Computed values

1. MgZnO2 (P-3m1), -2.4% uniaxial strain along [11-20]: HSE06@PBE calculated band gap 3.76 eV [experiment: Mg0.5Zn0.5O (alloy): band gap 4.5 eV (film, metastable solid solution)]
2. Co$_2$Cu (P4/mmm): DFT (PBE) calculated band gap 0.00 eV
3. O$_5$SiZn$_3$ (R3m): HSE06@PBE calculated band gap 2.70 eV
4. Al$_3$AsSb$_2$ (Imm2), -3% biaxial strain in the (001) plane: PBE+D3(BJ) calculated band gap 0.93 eV